[rev-vdW-DF2] cyclo[CH2CH2CH2CH2CHCH] adsorbed on Ir(100) (remark: this method missed its lab check): Ead (negative = bound) = -1.78 eV, E_form using CH₄ gas and H₂ gas as references = 3.44 eV
[rev-vdW-DF2//r2SCAN+rVV10] MeOH adsorbed on fluorinated monoclinic ZrO2(001), with 7.5 bridging F per nm², molecular adsorption, coverage 0.93 nm⁻² (remark: not checked against measurements): energy of adsorption, negative when adsorption is favorable = -1.26 eV
[r2SCAN+rVV10//rev-vdW-DF2] CH₃CH(CH₃)NCHCH₃ on the mixed cobalt/silicon-terminated CoSi₂ (110) surface (remark: the same calculation in rev-vdW-DF2 missed its lab check): Ead (negative = bound) = -1.88 eV, E_f [CH₄(g)/NH₃(g)/H₂(g) reference] = 3.24 eV
[RPBE//rev-vdW-DF2] SiCl₄ on the Si-terminated tetragonal MoSi₂(112) surface at an initial I coverage of 5.6 atoms/nm², periodic surface cell of 1.24 square nanometres (remark: the same calculation in rev-vdW-DF2 missed its lab check on clean surfaces; the surface itself rearranges): Ead (negative = bound) = 0.18 eV, coverage-induced change in adsorption energy from the clean surface (positive if weaker) = -0.05 eV
[rev-vdW-DF2] SiCl4 adsorbed on Ru/Si-terminated CsCl-type RuSi(110) precovered with 6.2 CO per nm², periodic surface cell of 0.97 square nanometres (remark: this method missed its lab check on clean surfaces): Ead (negative = bound) = -0.44 eV, coverage-induced change in adsorption energy from the clean surface (positive if weaker) = -0.02 eV
[r2SCAN+rVV10] SiH₂Cl₂ on AlN(10-10) where each outermost Al holds one NH₂ and each outermost N holds one H, molecular adsorption, coverage 1.08 nm⁻² (remark: not checked against measurements; partly dissociated, with a bond stretched by over 18%): energy of adsorption, negative when adsorption is favorable = -1.03 eV
[rev-vdW-DF2] CH₃ on the mixed aluminum/ruthenium-terminated RuAl (110) surface (remark: this method missed its lab check): Ead (negative = bound) = -2.20 eV, E_form using CH₄ gas and H₂ gas as references = 0.26 eV
[rev-vdW-DF2//r2SCAN+rVV10] PH₃ on GaN(0001) whose topmost Ga atoms carry H at 75% occupancy, molecular adsorption, coverage 0.95 nm⁻² (remark: not checked against measurements; the slab has an unscreened polarization field): energy of adsorption, negative when adsorption is favorable = -1.15 eV
[r2SCAN+rVV10//rev-vdW-DF2] CH4 adsorbed on Si-terminated PtSi(011) (axes b < a < c) precovered with 3.8 CH3 per nm², periodic surface cell of 1.58 square nanometres (remark: the same calculation in rev-vdW-DF2 missed its lab check on clean surfaces): Ead (negative = bound) = -0.19 eV, coverage-induced change in adsorption energy from the clean surface (positive if weaker) = -0.03 eV
[rev-vdW-DF2] Si2H6 adsorbed on Ni/Si-terminated NiSi(111) precovered with 1.3 iPr-amd per nm², 1.54 nm² cell, iPr-amd: N,N'-diisopropylacetamidinate (remark: this method missed its lab check on clean surfaces; an adsorbed state may be short-lived): Ead (negative = bound) = -0.45 eV
[rev-vdW-DF2] HN(CH₃)₂ adsorbate on Al/Cu-terminated θ-phase CuAl₂(101) (remark: this method missed its lab check): Ead (negative = bound) = -1.13 eV, E_f [CH₄(g)/NH₃(g)/H₂(g) reference] = 0.76 eV
[r2SCAN+rVV10] BCl₃ on the bare 4H-SiC(11-20) surface, molecular adsorption, coverage 0.93 nm⁻² (remark: this method missed its lab check; at best metastable, as a reacted form is lower in r2SCAN+rVV10): energy of adsorption, negative when adsorption is favorable = -3.20 eV
[rev-vdW-DF2] O₃(ad) on a Ru(10-15) slab preloaded with 1.8 acac ligands per nm², 1.69 nm² cell, acac: acetylacetonate (remark: this method missed its lab check on clean surfaces; the program warned about an electronic state; includes a transfer of charge that depends on the cell, and is probably overstated; an adsorbed state may be short-lived; only a state on top of the layer, and a chemisorbed one may have been missed; it may split as it lands): Ead (negative = bound) = -0.74 eV
[rev-vdW-DF2] H₂ on Rh(211) with 2.8 preadsorbed CH₂CHCH₂ per nm², periodic surface cell of 1.07 square nanometres (remark: this method missed its lab check on clean surfaces; an adsorbed state may be short-lived; it may split as it lands): Ead (negative = bound) = -0.33 eV, coverage-induced change in adsorption energy from the clean surface (positive if weaker) = 0.26 eV
[r2SCAN+rVV10//rev-vdW-DF2] MoCl5 adsorbed on Mo(110) precovered with 5.3 CO per nm², 1.12 nm² cell (remark: the same calculation in rev-vdW-DF2 missed its lab check on clean surfaces; an adsorbed state may be short-lived; it may split as it lands): Ead (negative = bound) = -5.95 eV, coverage-induced change in adsorption energy from the clean surface (positive if weaker) = 1.00 eV
[r2SCAN+rVV10] MoO₂Cl₂ adsorbed on a fluorinated hexagonal La₂O₃(0001) surface carrying 15.0 F atoms per nm², molecular adsorption, coverage 0.83 nm⁻² (remark: not checked against measurements; one of several forms of this termination; the surface is metastable, as it has a lower form): energy of adsorption, negative when adsorption is favorable = -1.10 eV
[r2SCAN+rVV10] hexafluorobutadiene adsorbed on chlorinated rutile TiO2(110), with 2.6 terminal Cl and 2.6 bridging Cl per nm², coverage 0.87 per nm², intact (remark: not checked against measurements; depends on the slab's thickness): energy of adsorption, negative when adsorption is favorable = -1.08 eV
[RPBE-D3//r2SCAN+rVV10] F₂ on F-functionalized α-cristobalite SiO₂(101) (4.9 F per nm²), molecular adsorption, coverage 0.61 nm⁻² (remark: not checked against measurements): energy of adsorption, negative when adsorption is favorable = -0.07 eV
[optB88-vdW//rev-vdW-DF2] NiCl2 adsorbed on Ni-terminated δ-Ni2Si(100) (axes b < a < c) precovered with 5.7 Cl per nm², 1.05 nm² cell (remark: the same calculation in rev-vdW-DF2 missed its lab check on clean surfaces; an adsorbed state may be short-lived; it may split as it lands): Ead (negative = bound) = -3.18 eV, coverage-induced change in adsorption energy from the clean surface (positive if weaker) = 0.60 eV
[RPBE//rev-vdW-DF2] CH₄* on Al-terminated NiAl(100) (remark: the same calculation in rev-vdW-DF2 missed its lab check): Ead (negative = bound) = 0.04 eV
[optB88-vdW//rev-vdW-DF2] Al(Me-amd)I2 adsorbed on Al/Cu-terminated η2-CuAl(001) (axes b < c < a), Me-amd: N,N'-dimethylacetamidinate (remark: the same calculation in rev-vdW-DF2 missed its lab check): Ead (negative = bound) = -2.93 eV, formation energy relative to Al(s), CH₄(g), NH₃(g), HI(g) and H₂(g) = -2.06 eV
[optB88-vdW//rev-vdW-DF2] ScCl₃ on the Al/Sc-terminated (111) surface of Al₃Sc at an initial CH₃ coverage of 8.6 nm⁻², periodic surface cell of 1.16 square nanometres (remark: the same calculation in rev-vdW-DF2 missed its lab check on clean surfaces; the layer rearranges into a higher form than its reference, and a lower one may exist): Ead (negative = bound) = -1.67 eV
[optB88-vdW//rev-vdW-DF2] NO on the mixed silicon/titanium-terminated Ti₅Si₃ (0001) surface (remark: the same calculation in rev-vdW-DF2 missed its lab check; the program warned about an electronic state): Ead (negative = bound) = -4.68 eV, E_f [NH₃(g)/H₂O(g)/H₂(g) reference] = -0.58 eV
[HSE06-D3//r2SCAN+rVV10] NO adsorbed on bare GaAs(110), coverage 0.74 per nm², intact (remark: the same calculation in r2SCAN+rVV10 missed its lab check): energy of adsorption, negative when adsorption is favorable = -0.33 eV
[rev-vdW-DF2] HCl on the Si-terminated tetragonal WSi₂(112) surface at an initial O coverage of 7.2 atoms/nm², periodic surface cell of 1.24 square nanometres (remark: this method missed its lab check on clean surfaces; the surface itself rearranges; the layer rearranges into a lower form than its reference; the layer has a lower arrangement that the search missed; the search may have missed a lower arrangement of the layer; may include a further rebuilding of the surface): Ead (negative = bound) = -0.20 eV, coverage-induced change in adsorption energy from the clean surface (positive if weaker) = 0.07 eV
[rev-vdW-DF2//r2SCAN+rVV10] HBr/Si(111)-(2×2) adatom/rest-atom reconstruction (bare), molecular adsorption, coverage 0.65 nm⁻² (remark: the same calculation in r2SCAN+rVV10 missed its lab check; at best metastable, as a reacted form is lower in r2SCAN+rVV10): energy of adsorption, negative when adsorption is favorable = -0.41 eV
[rev-vdW-DF2] MoOCl₄ adsorbed on Si-terminated Mo₃Si(110) precovered with 14.8 H per nm², periodic surface cell of 1.35 square nanometres (remark: this method missed its lab check on clean surfaces; the layer rearranges into a higher form than its reference, and a lower one may exist; it may split as it lands): Ead (negative = bound) = -2.96 eV, coverage-induced change in adsorption energy from the clean surface (positive if weaker) = 0.52 eV
[ωB97M-V//r2SCAN+rVV10] trisilylamine adsorbed on clean In₀.₅Ga₀.₅As(110), molecular adsorption, coverage 0.69 nm⁻² (remark: the same calculation in r2SCAN+rVV10 missed its lab check; the alloy is an ordered stand-in): energy of adsorption, negative when adsorption is favorable = -0.85 eV
[r2SCAN+rVV10] iPrOH adsorbed on hydroxylated monoclinic HfO2(-111), with 2.3 terminal OH, 2.3 bridging OH and 2.3 H2O per nm², molecular adsorption, coverage 0.76 nm⁻² (remark: not checked against measurements): energy of adsorption, negative when adsorption is favorable = -1.30 eV
[ωB97M-V//r2SCAN+rVV10] AlEt3 adsorbed on hydroxylated bixbyite In2O3(111), with 3.4 bridging OH per nm², molecular adsorption, coverage 0.56 nm⁻² (remark: not checked against measurements; counts from the monomer, though the vapour can be largely dimers; at best metastable, as a reacted form is lower in r2SCAN+rVV10): energy of adsorption, negative when adsorption is favorable = -2.32 eV
[ωB97M-V//r2SCAN+rVV10] octafluorocyclobutane adsorbed on bare InP(110), coverage 0.68 per nm², intact (remark: the same calculation in r2SCAN+rVV10 missed its lab check): energy of adsorption, negative when adsorption is favorable = -0.50 eV
[RPBE//rev-vdW-DF2] TiF4 adsorbed on Si-terminated C54-TiSi2(111) precovered with 8.8 CH3 per nm², 1.36 nm² cell (remark: the same calculation in rev-vdW-DF2 missed its lab check on clean surfaces; the surface itself rearranges; may include a further rebuilding of the surface): Ead (negative = bound) = 0.08 eV, coverage-induced change in adsorption energy from the clean surface (positive if weaker) = -0.02 eV